Calculated properties

Calculations on MoSiO5 [Cc] with HSE06 hybrid DFT yield a theoretical least direct gap of 3.65 eV.